Calculated properties

A surface Ru atom (bonded to O and 9 Ru, and to N of the adsorbate; 1.1 Å below the adsorbate-free surface's top heavy atom; one of 2 alike) beside intact adsorbed NH on Ru(0001), with a quarter layer of O in hcp hollows (2×2) (coverage 0.99 per nm²) was studied in r2SCAN+rVV10, where its d_Ru-O equals 2.04 angstrom, its minimum Ru–Ru bond length equals 2.61 angstrom, its maximum bond distance r_max(Ru–Ru) equals 2.84 angstrom and its substrate–adsorbate bond distance d(Ru–N) equals 2.00 angstrom.